Computed values

[r2SCAN ΔSCF on r2SCAN+rVV10 geometries] bare Mo(110), surface Mo atom (bonded to H and 10 Mo, and to Si of the adsorbate; level with the adsorbate-free surface's top heavy atom; one of 2 alike) beside reacted SiH2 (split into SiH (on Mo) and H (on Mo)), coverage 0.89 per nm² (remark: its lab check passed, but had no case like this; other products may be lower): Mo 3d5/2 BE (vs. E_F, one-point calibration to experiment) = 227.73 eV, Mo 3d5/2 relative binding energy (substrate line set to zero) = -0.17 eV, initial-state component of the Mo 3d5/2 binding energy shift with respect to the substrate line = -0.13 eV, Mo 3d5/2 core-level shift from the substrate line (final-state part only) = -0.04 eV